DFT results

crystal  space group  case  method  remark  energy of substitution [eV]
VWGeSi3  #38  Hf dopant on a W site (Hf_{W}), substituted fraction x = 1/6  r²SCAN+rVV10  -  0.29
Ca2PdIn  #123  Hg dopant on an In site (Hg_{In}), substituted fraction x = 1/8  HSE06  -  -0.20
Pd4Ag  #12  Li dopant on a Pd site (Li_{Pd}) (next to 4 Ag and 8 Pd), substituted fraction x = 1/28  HSE06  doubtful: it includes the strain energy of another functional's geometry  -1.26
Sr7H12Cl2  P-6  Na substituting for Sr (3-fold site), 1 in 14  r2SCAN  -  3.85
cubic Laves phase NbCr2  -  Na dopant on a Cr site (Na_{Cr}), substituted fraction x = 1/16  HSE06  doubtful: it includes the strain energy of another functional's geometry  3.71
SrMg11Pt  #12  La dopant on a Sr site (La_{Sr}), substituted fraction x = 1/4  HSE06  -  -0.60
ScV4Al8  I4/mmm  Ga substituting for Al (10-fold site), 1 in 16  r2SCAN  -  -0.06
KTl2Br3  #12  Te dopant on a Br site (Te_{Br}) (site 2 of 2), substituted fraction x = 1/15  LDA  doubtful: it includes the strain energy of another functional's geometry  2.69
Sc3PdO  #63  N dopant on an O site (N_{O}), substituted fraction x = 1/6  MACE-MPA-0 (machine-learned potential)  -  2.48
Sc4C3  I-43d  As substituting for Sc, 1 in 16  HSE06  -  2.84
V8Zn  I4/mmm  Mo substituting for V (next to 12 V and 2 Zn), 1 in 24  MS1  doubtful: it includes the strain energy of another functional's geometry  0.03
MgTi2Nb  P4/mmm  Zr substituting for Ti, 1 in 16  r²SCAN+SOC  doubtful: it includes the strain energy of another functional's geometry  0.06